First-principles data

With hybrid DFT (HSE06), we obtain for the (110) surface of CaPb (space group P4/mmm) (d$_{slab}$ = 20.1 Å) a vacuum work function of 3.03 eV.

With DFT (r2SCAN), we obtain for the (110) surface of MgCu$_2$In (space group Fm$\bar{3}$m) (d$_{slab}$ = 6.6 Å) a vacuum work function of 4.36 eV.